HSE06 hybrid DFT gives boron replacing carbon in 4H-SiC (4H polytype, charge 0, spin 1/2, on the quasi-cubic site of C, about C1 symmetry, nucleus: C with 4 Si at 1.89 to 1.91 Å, 3.06 Å from the atom with the most spin, mean of 2 alike) an isotropic HFCC for ¹³C of 17.1 MHz, a b(¹³C) (where A∥ = a + 2b) of 11.0 MHz, a Voronoi atomic spin population ρ of 0.100 electrons, a s-projected spin magnetization within the atom's PAW sphere of 0.004 electrons and a p-projected spin magnetization within the atom's PAW sphere of 0.060 electrons. PBEsol on HSE06 geometries predicts that a hydrogen–vacancy defect pair ($\mathrm{H_{i}}$–$\mathrm{V_{C}}$) in C (Fd$\bar{3}$m, cubic) (charge -2, spin 1/2, about Cs symmetry, nucleus: C with 3 C at 1.48 to 1.51 Å, with the most spin, mean of 2 alike) has an isotropic HFCC for ¹³C of 155 MHz, a b(¹³C) (where A∥ = a + 2b) of 36.7 MHz and a Voronoi atomic spin population ρ of 0.332 electrons.